Computed values

crystal & space group & system & functional & remark & result & measured \\
\hline
GeSi2C3 & P63mc & - & PET-OMat-S (machine-learned potential) & - & average volume per atom 11 Å^3/atom & - \\
Ni$_7$Fe$_3$Mn$_2$ & Fmmm, No. 69 & +1% biaxial strain in the (001) plane & DFT-LDA & - & electronic DOS in a window of about ±0.4 eV centered on the Fermi energy 1.253 states/eV per atom; spin polarisation in the vicinity of the Fermi level -1.56 %; largest single-site spin moment (m$_{max}$) 2.513 μB & - \\
CrHfSb$_2$ & P$\bar{3}$m1, No. 164 & - & DFT (PBEsol) & not the ground state & computed bandgap 0.0 eV & - \\
Cu$_3$Mg$_2$O$_5$ & Imm2, No. 44 & - & r2SCAN meta-GGA & - & heat of formation -1.5 eV/atom & - \\
Si$_2$CGe & R3m, No. 160 & +3% biaxial strain in the (0001) plane & PET-OMat-S (machine-learned potential) & - & average volume per atom 17 Å^3/atom & - \\
Pb$_2$OF$_2$ & C2/m, No. 12 & - & rev-vdW-DF2 & - & heat of formation -1.9 eV/atom & - \\
KCsFCl & P4/mmm, No. 123 & - & PET-MAD-S 1.6 (machine-learned potential) & - & elastic stiffness coefficient c$_{44}$ 5.62 GPa; Voigt-Reuss-Hill Poisson ratio ν$_{VRH}$ 0.292; longitudinal sound velocity v$_l$ (polycrystalline) 3.272 km/s; shear sound speed (polycrystalline) 1.773 km/s; Debye temperature from elastic constants 183.9 K & - \\
FePI & Pmn2$_1$, No. 31 & +2% uniaxial strain along [010], other dimensions held & r2SCAN meta-GGA & - & computed bandgap 0.6 eV & - \\
MgCdZn2S4 & Amm2 & +1.2% biaxial strain in the (010) plane & r2SCAN meta-GGA & - & lattice parameter along the a axis 3.972 Å; b 7.771 Å; c-axis lattice parameter 11.40 Å; density ρ 3.735 g cm⁻³; mean nearest-neighbour (NN) spacing 2.391 Å; d$_{min}$(Cd–first shell) 2.527 Å & - \\
Al$_4$PN$_3$ & P$\bar{4}$3m, No. 215 & - & DFT (PBEsol) & without LO-TO splitting & highest Γ-point phonon frequency 585 cm⁻¹ & - \\
Ag$_4$Ni$_3$ & I4/mmm, No. 139 & - & SCAN & - & electronic DOS in a window of about ±0.2 eV centered on the Fermi energy 0.647 states/eV per atom; spin polarisation in the vicinity of the Fermi level -49.64 %; largest single-site spin moment (m$_{max}$) 0.685 μB & - \\
TaAlO$_4$ & Pc, No. 7 & - & DFT-LDA & - & mean bond length between the Al site and its 7 nearest neighbours 2.054 Å & - \\
Zn$_5$Ce & P6/mmm, No. 191 & - & RPBE+D3 & - & largest single-site spin moment (m$_{max}$) 0.677 μB & - \\
LaTe$_2$ & P4/nmm, No. 129 & - & SevenNet-0 (machine-learned potential) & doubtful: it includes the strain energy of another functional's geometry & heat of formation -1.4 eV/atom & - \\
NbVN2 & Pmmn & - & MACE-MPA-0 (machine-learned potential) & - & E − E(P$\bar{6}$m2 ordering) 15.40 meV per atom & - \\
ordered Sc$_{0.5}$In$_{0.5}$N & R$\bar{3}$m, No. 166 & - & DFT (PBEsol) & - & electron effective mass m* 0.65 mₑ & - \\
Hg$_5$CdS$_6$ & C2, No. 5 & - & DFT (PBE) & - & heat of formation -0.2 eV/atom & - \\
ordered CoSi$_{0.25}$Ge$_{0.75}$ & Cm, No. 8 & - & DFT (PBE) & - & electronic DOS in a window of about ±0.2 eV centered on the Fermi energy 0.530 states/eV per atom & - \\
AlNi$_2$Ag & P3m1, No. 156 & -3.6% biaxial strain in the (10-10) plane, other dimensions held & MACE-MPA-0 (machine-learned potential) & - & total energy per atom referenced to zero strain 39.05 meV per atom; ⟨σ$_∥$⟩ (tension positive) -14.14 GPa & - \\
B1 YS & - & - & DFT (PBEsol) & - & bulk modulus B 104 GPa & bulk modulus = 96.95 GPa \\
rutile NbO$_2$ & - & - & DFT (PBEsol) & - & density ρ 5.934 g cm⁻³; mean nearest-neighbour (NN) spacing 2.010 Å; lattice parameter along the a axis 4.925 Å; c-axis lattice parameter 2.882 Å; mean bond length between the Nb site and its 6 nearest neighbours 2.043 Å & density = 5.9 g/cm³ (rutile type), a = 4.82, c = 2.98 Å (C4 (rutile type)) \\
laffittite (HgAgAsS$_3$) & - & -0.8% biaxial strain in the (010) plane & r2SCAN meta-GGA & - & longest center-to-vertex distance in the S coordination polyhedron 2.944 Å; strain along the (010) plane normal 0.629 % & - \\
PbHgS2 & P3m1 & - & r2SCAN+rVV10 & - & average volume per atom 30 Å^3/atom & - \\
CuAu-type In$_{0.5}$Ga$_{0.5}$As & - & -1.5% uniaxial strain along [110] & PET-MAD-S 1.6 (machine-learned potential) & - & lowest optical-branch frequency at the BZ center (negative for an imaginary mode) 64.74 cm⁻¹ & - \\